Task: estimate the r²SCAN result for the (221) surface of VNi12CuZn2 [P4/mmm].
Answer: surface energy 2.10 J/m2